Simulation summary

According to DFT-LDA, MgHgZnTe3 [P3m1] (-4.5% biaxial strain in the (0001) plane, other dimensions held) has a strain energy per atom of 45.41 meV per atom and an avg. in-plane stress (+ = tension) of -5.657 GPa.
At the MACE-MPA-0 (machine-learned potential) level, cubic perovskite CsPbF3 (+1% isotropic strain within the (001) plane) shows a strain energy per atom of 1.274 meV per atom and an avg. in-plane stress (+ = tension) of 0.846 GPa.
At the PET-OMat-S (machine-learned potential) level, monoclinic Co4Ge7Si [#5] (uniaxial [100] strain of +1.5%, laterally clamped) shows a strain energy per atom of 2.102 meV per atom and a uniaxial stress (+ tensile, − compressive) of 3.070 GPa.
At the MACE-MPA-0 (machine-learned potential) level, tetragonal PtPd2NiSi4 [#99] (-3.6% biaxial strain in (001), no Poisson relaxation) shows a strain energy per atom of 44.71 meV per atom and an avg. in-plane stress (+ = tension) of -16.22 GPa.
At the PET-OMat-S (machine-learned potential) level, tetragonal La3FeAl2O9 [#123] (+2% uniaxial deformation along [001]) shows a strain energy per atom of 3.219 meV per atom and a uniaxial stress (+ tensile, − compressive) of 4.636 GPa.
According to GGA-PBEsol, M'-type YTaO4 (+2% uniaxial deformation along [001]) has a strain energy per atom of 3.387 meV per atom and a uniaxial stress (+ tensile, − compressive) of 4.653 GPa.
At the MACE-MPA-0 (machine-learned potential) level, rock-salt NiO (-1.2% isotropic strain within the (001) plane) (remark: not the ground state) shows a strain energy per atom of 3.451 meV per atom and an avg. in-plane stress (+ = tension) of -4.860 GPa.
At the non-SCC DFTB (tight binding) level, α-cristobalite SiO2 [P41212] (+2.25% shear strain between [110] and [001]) shows a strain energy per atom of 1.514 meV per atom and a tangential stress of 1.599 GPa.